Computed values

Task: estimate the r2SCAN meta-GGA result for MoCrGa8 (space group Pm-3m).
Answer: bulk modulus 94 GPa

Task: estimate the r2SCAN meta-GGA result for rhombohedral Ti9N (space group R-3m).
Answer: density 4.66 g/cm³, energy above competing phases 46 meV/atom, cohesive energy 5.09 eV/atom and states at Fermi level 0.98 per eV per atom

Task: estimate the r2SCAN meta-GGA result for Fe2VS4 (space group P-3m1).
Answer: density 3.50 g/cm³, energy above competing phases 50 meV/atom, cohesive energy 4.43 eV/atom and states at Fermi level 0.65 per eV per atom

Q: What does r2SCAN meta-GGA give for orthorhombic Li3Nb3Mo4B20 (space group Imm2)?
A: The mean linear thermal expansion at 300 K in the full quasi-harmonic approximation by r2SCAN is 5.6 10⁻⁶/K and the share of the positive part of the expansion at 300 K that modes with a negative Grüneisen parameter cancel, by r2SCAN is 0.00 %.